r2SCAN+rVV10+SOC gives Mg3Cd5S5Te3 (space group P3m1) (remark: doubtful: it includes the strain energy of another functional's geometry) an enthalpy of formation of -0.9 eV atom⁻¹.

PBEsol predicts that La₅C (space group R3̄m, no. 166) has a density of electronic states g(E) within roughly 0.2 eV on either side of the Fermi level of 1.111 states/eV per atom, a GH of 14.45 GPa, a Hill Young's modulus EH of 37.56 GPa, an elastic stiffness c11 of 71.24 GPa, an elastic stiffness c12 of 23.34 GPa and an elastic stiffness c13 of 10.96 GPa.

rVV10 predicts that BiAs3S2Te4 (space group R3m) has an atomic volume of 28 Å³ per atom.

PBEsol gives Al₂In₅P₄As₃ (space group R3m, no. 160) (+0.8% biaxial strain in the (0001) plane) (remark: without LO-TO splitting) a maximum zone-center phonon frequency (no LO-TO splitting) of 426 cm⁻¹.

PBEsol gives Sc₃YS₈ (space group P1, no. 1) an average electron effective mass of 0.42 m_e.

SevenNet-l3i5 (machine-learned potential) gives Sb₂Ga₂S₅Se (space group C2, no. 5) (remark: without LO-TO splitting) a maximum zone-center phonon frequency (no LO-TO splitting) of 359 cm⁻¹.

r2SCAN gives ZnPd₂V (space group Fmmm, no. 69) a compression modulus of 156 GPa.

r2SCAN+D4 gives Cu₂SrO₂ (space group I4₁/amd, no. 141) (-0.8% uniaxial strain along [110]) (remark: without LO-TO splitting) a maximum zone-center phonon frequency (no LO-TO splitting) of 614 cm⁻¹.

r2SCAN gives ZnSiO3 (space group Amm2) an average electron effective mass of 0.43 m_e.

PBEsol gives CaRbCsBrI₃ (space group Imm2, no. 44) an enthalpy of formation of -1.8 eV atom⁻¹.

r2SCAN+D3(BJ)-ATM predicts that Lu₂Ba₃O₇ (space group I4/mmm, no. 139) (+2% biaxial strain in the (110) plane) has an atomic volume of 17 Å³ per atom.

PBEsol gives Au₄Sc (space group I4/m, no. 87) (+0.8% uniaxial strain along [110]) (remark: without LO-TO splitting) a maximum zone-center phonon frequency (no LO-TO splitting) of 222 cm⁻¹.

r2SCAN predicts that Hg₆S₅Se (space group P31m, no. 157) (on the lattice of Cd6S5Se) has a calculated energy gap of 0.0 eV.

PBEsol gives Cu₇Co (space group Fmmm, no. 69) a net magnetic moment μ of 0.0 μ_B/atom.

r2SCAN+rVV10 predicts that Ge₂TeSe₆ (space group C2/m, no. 12) has a density of electronic states g(E) within roughly 0.2 eV on either side of the Fermi level of 0.150 states/eV per atom.

LDA predicts that CsAgSnCl6 (space group P312) (remark: doubtful) has a hole effective mass (harmonic mean over directions) of 4.418 m_e.

PBEsol predicts that RbReCl6 (space group R-3) (-1% biaxial strain in the (10-10) plane) has a net magnetic moment μ of 0.2 μ_B/atom.

GAM gives ZnHfN2 (space group R-3m) an average electron effective mass of 0.54 m_e.

HSE06 predicts that La2Ag2Al (space group Immm) (on the lattice of Ca2Ag2Al) has a density of electronic states g(E) within roughly 0.2 eV on either side of the Fermi level of 0.817 states/eV per atom.

LDA predicts that PdMg₂O₄ (space group Cmmm, no. 65) (remark: doubtful) has an average electron effective mass of 0.91 m_e.

MVS gives NbScMg₂O₆ (space group R3, no. 146) (remark: doubtful) an average electron effective mass of 2.26 m_e.

MS-PBEl predicts that Mg₃Ba (space group Pmmm, no. 47) has a density of electronic states g(E) within roughly 0.2 eV on either side of the Fermi level of 0.790 states/eV per atom.

HSE06 gives Ag₂SiS₃ (space group Cc, no. 9) a calculated energy gap of 2.5 eV.

r2SCAN gives PdSn2 (space group Fm-3m) (+1.5% uniaxial strain along [001]) (remark: without LO-TO splitting) a maximum zone-center phonon frequency (no LO-TO splitting) of 139 cm⁻¹.